First-principles data

hybrid DFT (HSE06) predicts that an O vacancy with added 2 H near the interface of amorphous Al2O3 on ZnO(11-20) (at a depth of 0.5 Å in amorphous Al2O3 from interface 1) (remark: one site in one model; a lower structure may be missing; the passivant doesn't stay bonded at the defect; includes a wider rearrangement of the stack; not checked against measurements) has a binding energy (positive if bound) relative to 2 separate atoms of interstitial H 4.2 Å into the amorphous Al2O3 (Fermi level at the VBM of ZnO) of -4.72 eV.